[r²SCAN+D3(BJ)] rhombohedral As, (0001) plane strained biaxially by -1.2%: lattice parameter a = 3.714 Å, c-axis lattice parameter = 10.85 Å, ρ = 5.761 g/cm^3, mean NN distance = 2.502 Å, distance from arsenic to the closest atom in its first coordination shell = 2.502 Å, maximum first-shell As–neighbour separation r_max = 2.502 Å; vs measured: unstrained As (A7, R-3m): a = 3.78, c = 10.59 Å; unstrained As (grey, rhombohedral, R-3m): density = 5700 kg/m³, or 5.7 g/cm³
[r2SCAN] Ba2InTe4 (space group P21/m), +3% biaxial strain in the (001) plane: lattice parameter a = 8.622 Å, lattice parameter b = 7.040 Å, c-axis lattice parameter = 9.743 Å, ρ = 5.303 g/cm^3, mean NN distance = 3.010 Å, distance from barium to the closest atom in its first coordination shell = 3.558 Å
[PBEsol] Fe₂Pd₃Ni₃ (space group Pmmm), (001) plane strained biaxially by -2%: lattice parameter a = 3.562 Å, lattice parameter b = 3.633 Å, c-axis lattice parameter = 7.514 Å, ρ = 10.37 g/cm^3, mean NN distance = 2.539 Å, distance from iron to the closest atom in its first coordination shell = 2.531 Å
[PBEsol] RuCo5Al4 (space group P4/mmm), at 5 GPa: lattice parameter a = 2.750 Å, c-axis lattice parameter = 14.70 Å, ρ = 7.523 g/cm^3, mean NN distance = 2.426 Å, ⟨d_NN⟩ (Ru site, 8-fold coordination) = 2.525 Å
[r2SCAN] Zr4Ir2Co (space group R-3m), at 8 GPa: lattice parameter a = 4.521 Å, c-axis lattice parameter = 21.93 Å, ρ = 10.37 g/cm^3, mean NN distance = 2.743 Å, distance from zirconium to the closest atom in its first coordination shell = 2.737 Å, maximum first-shell Zr–neighbour separation r_max = 2.789 Å
[r2SCAN] PtPdHgIn (space group Pmmm) (remark: doubtful): lattice parameter a = 3.800 Å, lattice parameter b = 4.279 Å, c-axis lattice parameter = 4.336 Å, maximum first-shell Pt–neighbour separation r_max = 3.046 Å
[HSE06] KNaBeGeCl₆ (space group R3), (0001) plane strained biaxially by -1%: lattice parameter a = 6.748 Å, c-axis lattice parameter = 22.27 Å, ρ = 2.022 g/cm^3, mean NN distance = 2.308 Å, distance from sodium to the closest atom in its first coordination shell = 2.862 Å, maximum first-shell Na–neighbour separation r_max = 2.923 Å
[r2SCAN] Sn₂Si₅C (space group I4̄): lattice parameter a = 5.483 Å, c-axis lattice parameter = 10.56 Å, ρ = 4.077 g/cm^3, mean NN distance = 2.159 Å, distance from silicon to the closest atom in its first coordination shell = 1.944 Å, maximum first-shell Si–neighbour separation r_max = 2.355 Å
[rev-vdW-DF2] MoReS₃Se (space group P3m1), at a pressure of 6 GPa: lattice parameter a = 3.149 Å, c-axis lattice parameter = 11.70 Å, ρ = 7.556 g/cm^3, mean NN distance = 2.412 Å, distance from selenium to the closest atom in its first coordination shell = 2.515 Å, maximum first-shell Se–neighbour separation r_max = 2.515 Å
[r2SCAN] Sn₄SSeTe₂ (space group Cmmm): lattice parameter a = 8.733 Å, lattice parameter b = 12.34 Å, c-axis lattice parameter = 4.356 Å, ρ = 5.951 g/cm^3, mean NN distance = 3.035 Å, distance from tin to the closest atom in its first coordination shell = 2.953 Å
[r2SCAN] Ta₁₁NbCr₄ (space group Pm3̄m): lattice parameter a = 6.398 Å, ρ = 14.53 g/cm^3, mean NN distance = 2.767 Å, distance from niobium to the closest atom in its first coordination shell = 2.763 Å, maximum first-shell Nb–neighbour separation r_max = 2.763 Å
[r²SCAN+D3(BJ)] C₉H₅N (space group P1̄): lattice parameter a = 3.761 Å, lattice parameter b = 8.776 Å, c-axis lattice parameter = 10.18 Å, ρ = 1.300 g/cm^3, mean NN distance = 1.147 Å, distance from carbon to the closest atom in its first coordination shell = 1.081 Å
[r2SCAN] μ-Nb₇Co₆, under uniaxial strain of +0.5% in the [112̄0] direction: lattice parameter a = 4.955 Å, c-axis lattice parameter = 25.80 Å, ρ = 9.088 g/cm^3, mean NN distance = 2.528 Å, distance from niobium to the closest atom in its first coordination shell = 2.499 Å, maximum first-shell Nb–neighbour separation r_max = 3.154 Å
[PBEsol] InSe (space group Pnnm): lattice parameter a = 4.459 Å, lattice parameter b = 11.03 Å, c-axis lattice parameter = 4.122 Å, ρ = 6.349 g/cm^3, mean NN distance = 2.641 Å; vs measured: InSe (phase not stated): density = 5.55 g/cm³
[r2SCAN] In₂PAs (space group P3̄m1), P3̄m1 ordering, 12% unlike pairs: lattice parameter a = 3.926 Å, c-axis lattice parameter = 26.60 Å, ρ = 6.276 g/cm^3, mean NN distance = 2.788 Å
[PBEsol] BiSbSeTe₂ (space group C2), at a pressure of 1 GPa: lattice parameter a = 10.63 Å, lattice parameter b = 7.743 Å, c-axis lattice parameter = 7.439 Å, ρ = 7.506 g/cm^3, mean NN distance = 2.828 Å, distance from tellurium to the closest atom in its first coordination shell = 2.905 Å
[r2SCAN] HfTiCr₄ (space group Pmma): lattice parameter a = 4.913 Å, lattice parameter b = 4.905 Å, c-axis lattice parameter = 6.942 Å, ρ = 8.624 g/cm^3, mean NN distance = 2.569 Å, distance from hafnium to the closest atom in its first coordination shell = 2.857 Å
[r2SCAN] Ga5Al3P6As2 (space group Cm): lattice parameter a = 12.92 Å, lattice parameter b = 3.897 Å, c-axis lattice parameter = 13.50 Å, ρ = 3.796 g/cm^3, mean NN distance = 2.374 Å, cell angle beta (conventional cell) = 100.0 deg
[PBEsol] Y₂Mn₃FeSi₄ (space group P4̄m2): lattice parameter a = 3.844 Å, c-axis lattice parameter = 10.14 Å, ρ = 5.662 g/cm^3, mean NN distance = 2.453 Å
[r²SCAN+D3(BJ)] SbSeBr (space group P6₃mc): lattice parameter a = 4.014 Å, c-axis lattice parameter = 12.84 Å, ρ = 5.203 g/cm^3, mean NN distance = 2.852 Å; vs measured: SbSeBr (Pnma): density = 5.57 g/cm³ (298 K, X-ray)
[r2SCAN] In₃Al₂GaN₅As (space group Cm), under uniaxial strain of -1.5% in the [010] direction: lattice parameter a = 13.10 Å, lattice parameter b = 3.353 Å, c-axis lattice parameter = 8.349 Å, ρ = 5.799 g/cm^3, mean NN distance = 2.034 Å, distance from gallium to the closest atom in its first coordination shell = 2.025 Å
[r²SCAN+D3(BJ)] WMo₃S₄Se₂Te₂ (space group P3m1), P3m1 ordering, 0% unlike pairs: lattice parameter a = 3.283 Å, c-axis lattice parameter = 25.97 Å, ρ = 6.941 g/cm^3, mean NN distance = 2.516 Å
[PBEsol] MnFe₂Al₃ (space group Cmmm), at a pressure of 8 GPa: lattice parameter a = 3.969 Å, lattice parameter b = 11.98 Å, c-axis lattice parameter = 2.872 Å, ρ = 6.020 g/cm^3, mean NN distance = 2.428 Å, distance from manganese to the closest atom in its first coordination shell = 2.450 Å
[HSE06] chalcopyrite AgAlS₂ (space group I4̄2d), at a pressure of 3 GPa: lattice parameter a = 5.670 Å, c-axis lattice parameter = 10.20 Å, ρ = 4.031 g/cm^3, mean NN distance = 2.310 Å, distance from sulfur to the closest atom in its first coordination shell = 2.236 Å, maximum first-shell S–neighbour separation r_max = 2.533 Å; vs measured: AgAlS2 (chalcopyrite, I-42d) at ambient pressure: a = 5.707, c = 10.28 Å (298 K), density = 3.94 g/cm³